First-principles data

formula & method & remark & In–V pair migration energy along [1$\bar{1}$0] (Ir sites) [eV] & In–V pair migration energy along [33$\bar{2}$] (Ir sites) [eV] \\
\hline
In diffusion along the Σ11 (113)[1-10] symmetric tilt grain boundary in fcc Ir & RPBE & the same calculation in r2SCAN missed its lab check & 2.03 & 2.87 \\